Lu2TaNbO8 (P2, #3) / GGA-PBEsol / volume: 11.7 Å³ per atom
AlOCl (Pca21), sheet, 1 layer / r2SCAN+D3(BJ) / formation energy: -2.62 eV per atom
L21 ScCu2Al / SOGGA / formation energy: -0.41 eV per atom
W3Mo2S7Se3 (Cm, #8), two-dimensional (2D) nanosheet, 1-layer / HSE06+D3(BJ) / electron effective mass: 0.36 electron masses